crystal  space group  functional  result
Ge4Hf3NbTa4  Amm2, #38  r2SCAN  avg. distance from Nb to its 5 NNs 2.768 Å
LiNbO8Ta2  Cm, #8  r2SCAN  avg. distance from Nb to its 5 NNs 1.956 Å; avg. distance from Ta to its 5 NNs 1.962 Å